{"formula": "antiferrodistortive SrTiO3", "xc": "Meep, on r2SCAN with the gap of HSE06", "flat-lens zone efficiency at λ = 532 nm [%]": 48}
{"formula": "Al2CS", "sg": "I-42d", "xc": "Meep, on r2SCAN with the gap of HSE06", "flat-lens zone efficiency at λ = 532 nm [%]": 62}